Simulation summary

compound; symmetry; system; functional; remark; lattice thermal conductivity at 200 K [W/(m K)]; lattice thermal conductivity at 400 K [W/(m K)]; lattice thermal conductivity at 600 K [W/(m K)]
β-gallium oxide; C2/m; Mg substituting for Ga (MgGa), octahedrally coordinated Ga site, q = -1, defect density 1e20 cm⁻³, without phonon-carrier scattering, orientation-averaged; PBEsol (partly with r²SCAN force constants) + T-matrix and Boltzmann transport; "the same calculation in r2SCAN missed its lab check on dopants that give free carriers; the defect's scattering is probably a little low"; 26.6; 11.8; 7.67
cubic aluminum antimonide; -; O interstitial (O_i), charge state -2, free-carrier scattering neglected, defect concentration 1 × 10²⁰ cm⁻³; PBEsol (partly with r²SCAN force constants) + T-matrix and Boltzmann transport; "the same calculation in r2SCAN missed its lab check on dopants that give free carriers; the defect's scattering is probably a little low"; 22.4; 13.3; 9.63
zincblende Ge0.5Si0.5; -; vanadium substituting for Ge, modeled as ordered, net defect charge -1 e, 2S = 2, defects at 1 × 10²⁶ m⁻³, scattering by free carriers omitted; PBEsol (partly with r²SCAN force constants) + T-matrix and Boltzmann transport; "the same calculation in r2SCAN missed its lab check on dopants that give free carriers; leaves out scattering by the defect's spin or reorientation; from a small supercell, whose images affect the defect strongly; the real, disordered material conducts heat much less well"; 63.2; 36.5; 26.8
4H-silicon carbide; -; In substituting for C (InC), 4H phase, 1×10²⁰ defects/cm³ on C h sites, +2 charge state, spin moment 3 μB each, excluding scattering by free carriers, isotropic average; PBEsol (partly with r²SCAN force constants) + T-matrix and Boltzmann transport; "the same calculation in r2SCAN missed its lab check on dopants that give free carriers; the defect's scattering is probably a little low; leaves out scattering by the defect's spin or reorientation; from a small supercell, whose images affect the defect strongly"; 185; 111; 82.7
zinc-blende GaAs; F-43m; Ba on Ga's site, charge -1, Ba relaxed off the site, no free-carrier scattering, 1e20 defects/cm³; PBEsol (partly with r²SCAN force constants) + T-matrix and Boltzmann transport; "the same calculation in r2SCAN missed its lab check on dopants that give free carriers; the defect's scattering is probably a little low; from a small supercell, whose images affect the defect strongly; rough, as an atom is too loosely held to be harmonic"; 14.3; 9.76; 7.46
BN (boron nitride); F-43m; C substituting for B (CB), 1E20 defects/cm3 of charge -1, C relaxes away from the ideal site, phonon scattering by carriers not included; PBEsol (partly with r²SCAN force constants) + T-matrix and Boltzmann transport; "the same calculation in r2SCAN missed its lab check on dopants that give free carriers; the defect's scattering is probably a little low"; 883; 367; 289
zinc-blende InP; F-43m; Sb on In's site, neutral, 1e20 defects/cm³; r²SCAN + T-matrix and Boltzmann transport; this method missed its lab check; 22.7; 13.8; 9.83
wurtzite aluminum nitride; P6_3mc; Fe substituting for Al (FeAl), defect conc. 1E20/cm3, q = -1, 4 unpaired e⁻, directional avg., excl. free-carrier scattering; HSE06 (partly with r²SCAN force constants) + T-matrix and Boltzmann transport; "the same calculation in r2SCAN missed its lab check on dopants that give free carriers; the defect's scattering is probably a little low; leaves out scattering by the defect's spin or reorientation"; 199; 112; 80.4
diamond cubic Si; Fd-3m; interstitial N, charge +1, no free-carrier scattering, 1e20 defects/cm³; HSE06 (partly with r²SCAN force constants) + T-matrix and Boltzmann transport; "the same calculation in r2SCAN missed its lab check on dopants that give free carriers; from a small supercell, whose images affect the defect strongly"; 113; 62.4; 44.6
C (carbon); Fd-3m; Al on a lattice site (AlC), defect charge +1, spin moment 2 μB, concentration 1·10²⁰ cm⁻³, neglecting scattering by free electrons and holes; PBEsol (partly with r²SCAN force constants) + T-matrix and Boltzmann transport; "the same calculation in r2SCAN missed its lab check on dopants that give free carriers; leaves out scattering by the defect's spin or reorientation; rough, as its spin state depends on the k-points"; 1240; 504; 411
diamond-cubic Ge; Fd-3m; interstitial Mg, charge +2, no free-carrier scattering, 1e20 defects/cm³; HSE06 (partly with r²SCAN force constants) + T-matrix and Boltzmann transport; the same calculation in r2SCAN missed its lab check on dopants that give free carriers; 80.3; 40.1; 26.9
zincblende boron phosphide; -; Ni interstitial (Ni_i), neutral charge state, defect density 1×10²⁰ cm⁻³; HSE06 (partly with r²SCAN force constants) + T-matrix and Boltzmann transport; the same calculation in r2SCAN missed its lab check; 339; 187; 133
wurtzite beryllium oxide; -; F substituting for O (FO), direction-averaged, q = +1, n_def = 1e20 cm⁻³, carrier-phonon scattering not included; PBEsol (partly with r²SCAN force constants) + T-matrix and Boltzmann transport; "the same calculation in r2SCAN missed its lab check on dopants that give free carriers; the defect's scattering is probably a little low"; 412; 184; 119
B3 aluminum phosphide; -; W substituting for Al (WAl), defect charge +1, spin moment 2 μB, concentration 1·10²⁰ cm⁻³, neglecting scattering by free electrons and holes; r²SCAN + T-matrix and Boltzmann transport; "this method missed its lab check on dopants that give free carriers; the defect's scattering is probably a little low; leaves out scattering by the defect's spin or reorientation"; 47.8; 30.4; 22.5
zincblende gallium antimonide; F-43m; B substituting for Ga (BGa), neutral charge state, defect density 1×10²⁰ cm⁻³; r²SCAN + T-matrix and Boltzmann transport; this method missed its lab check; 37.1; 19.7; 12.9
wurtzite indium nitride; -; indium monovacancy (V_In), direction-averaged, q = -3, n_def = 1e20 cm⁻³, carrier-phonon scattering not included; r²SCAN + T-matrix and Boltzmann transport; "this method missed its lab check on dopants that give free carriers; the defect's scattering is probably a little low; a lower structure may have been missed; this charge state may not be the stable one"; 42.5; 27.3; 20.9
zinc-blende InAs; F-43m; C on As's site, charge -1, no free-carrier scattering, 1e20 defects/cm³; HSE06 (partly with r²SCAN force constants) + T-matrix and Boltzmann transport; "the same calculation in r2SCAN missed its lab check on dopants that give free carriers; the defect's scattering is probably a little low"; 30.2; 15.4; 9.91
α-alumina; -; Sc substituting for Al (ScAl), uncharged defects at 1E20/cm3, mean over crystal directions; HSE06 (partly with r²SCAN force constants) + T-matrix and Boltzmann transport; the same calculation in r2SCAN missed its lab check; 59.3; 23.6; 15.4
β-silicon nitride; -; Sb substituting for Si (SbSi), charge state -1, off-site Sb (interstitial–vacancy-like), free-carrier scattering neglected, defect concentration 1×10²⁰ cm⁻³, directionally averaged; r²SCAN + T-matrix and Boltzmann transport; "this method missed its lab check on dopants that give free carriers; the defect's scattering is probably a little low; this method makes the pure crystal's conductivity far too high"; 84.9; 53.1; 40.3
ZnInGaO4; R3m; interstitial Li, ordered model, charge +1, no free-carrier scattering, 1e20 defects/cm³, averaged over directions; PBEsol (partly with r²SCAN force constants) + T-matrix and Boltzmann transport; "the same calculation in r2SCAN missed its lab check on dopants that give free carriers; the defect's scattering is probably a little low; the real, disordered material conducts heat much less well"; 33.8; 14.7; 9.38
rutile tin dioxide; -; H interstitial (H_i), direction-averaged, q = +1, n_def = 1e20 cm⁻³, carrier-phonon scattering not included; r²SCAN + T-matrix and Boltzmann transport; "this method missed its lab check on dopants that give free carriers; the defect's scattering is probably a little low"; 66.4; 30.4; 19.6
cubic indium oxide; -; Se substituting for O (SeO), neutral charge state, defect density 1×10²⁰ cm⁻³; HSE06 (partly with r²SCAN force constants) + T-matrix and Boltzmann transport; the same calculation in r2SCAN missed its lab check; 15.8; 7.86; 5.55